DFT results

[r2SCAN meta-GGA] BaAg5Ga7 (space group #44): Ga 4p orbital occupancy per atom = 2.2, centroid of the occupied Ga 4p PDOS (EF = 0) = -3.54 eV
[r2SCAN meta-GGA] Sr2ScHfO6 (space group #12): abs(m_spin) on O (SOC) = 0.17 Bohr magnetons, net spin moment with SOC = 1.00 μB per formula unit
[HSE06 hybrid DFT] Na2ZnGe2S6 (space group #9): calculated minimum direct band gap = 3.49 eV, calculated band-gap energy (incl. SOC) = 3.49 eV; vs expt.: band gap 3.25 eV
[r2SCAN+rVV10] La2PbSb (space group Cmcm): resistivity–mean free path product along the worst axis = 60.9 ×10⁻¹⁶ Ω m²